Computed values

Compound, Space group, System, lab value, Method, Result
Be4SiN4, P63mc, -, -, r2SCAN, density ρ 2.95 g/cm^3; energy relative to competing phases 116 meV atom⁻¹; energy of cohesion 5.52 eV per atom
Ca2MnAs2, Cmc21, -, -, r2SCAN, largest site-resolved magnetic moment 4.04 μ_B; magnetisation μ_0M 0.00 T; energy by which FM order is favored over the best competing order -113.3 meV per magnetic atom
LiSc2Al3, P-3m1, -, -, PBE, average volume per atom 18.5 A^3/atom
Cd2Ba3Sb2Te2, P-3m1, -, -, r²SCAN+rVV10, density ρ 5.64 g/cm^3; energy relative to competing phases 38 meV atom⁻¹; energy of cohesion 3.50 eV per atom
barium zinc fluoride, I41/a, -, -, HSE06, calculated minimum direct energy gap 7.47 eV; density ρ 4.56 g/cm^3; energy relative to competing phases 11 meV atom⁻¹
sodium tetrachloroferrate(III), Cmc21, -, -, r²SCAN+U+rVV10, calculated band gap E_g 2.04 eV
Ni2CaSi2, P4/nmm, -, -, r2SCAN, average volume per atom 14.9 A^3/atom
Cu3MnCsAs2, Pnma, -, -, r²SCAN+rVV10, largest site-resolved magnetic moment 3.85 μ_B; magnetisation μ_0M 0.00 T; absolute value of the spin polarization at E_F 0.0 %; energy by which FM order is favored over the best competing order -104 meV per magnetic atom
diantimony trioxide, Cmc21, -, "Sb2O3 (orthorhombic, Pccn): density 5.7 g/cm³ (approximate)", r²SCAN+D4, density ρ 5.54 g/cm^3; energy relative to competing phases 17 meV atom⁻¹
LiFeW2O8, C2/c, -, -, r²SCAN+U, magnetization M 0.00 μB/atom
Fe4CaP4, P4/mmm, -, -, r²SCAN+rVV10, formation energy -0.48 eV per atom
LaAgOS, P4/nmm, -, "density 6.3 g/cm³ (directly measured, not from X-ray cell, measured density)", HSE06, calculated minimum direct energy gap 2.36 eV; density ρ 6.50 g/cm^3; energy relative to competing phases -2 meV atom⁻¹
Al2Si2O7, C2/m, -, -, r2SCAN, rigidity modulus 75.9 GPa; Young's modulus (Y) 202 GPa
YSF, P63/mmc, -, -, HSE06, magnetization M 0.00 μB/atom
MnBa2O3, C2221, -, -, r²SCANh, calculated band gap E_g 3.00 eV
CuPb4O5, P4, -, -, r²SCAN+rVV10, average volume per atom 20.8 A^3/atom
PdOsTi2, Pm-3m, -, -, PBE, magnetization M 0.00 μB/atom
Rh3Tl4Pb2, I4/mcm, -, -, r2SCAN, bulk modulus K 83 GPa
AlBeMn2, P4/mmm, -, -, r2SCAN, average volume per atom 11.9 A^3/atom
TKPP, Cm, -, K4P2O7 (phase not stated): formation enthalpy -3202 kJ/mol, r2SCAN, formation energy -2.40 eV per atom
NbScS2, R-3m, no spin, -, r2SCAN, rigidity modulus 56 GPa; Young's modulus (Y) 148 GPa
ordered Na0.5Li0.5AlTe2, I-4, pair: Li Na, -, "a learned potential, in random cells that it relaxed and DFT didn't", ordering energy E_ord calculated with an ML potential -3 meV atom⁻¹
C7H4NCl, P1, -, -, r²SCAN+D4, average volume per atom 11.7 A^3/atom
AgRb2I3, Pnma, -, "density 4.23 g/cm³ (K2AgI3 type, single crystal, measured density)", HSEsol, calculated minimum direct energy gap 3.64 eV; density ρ 4.46 g/cm^3; energy relative to competing phases -15 meV atom⁻¹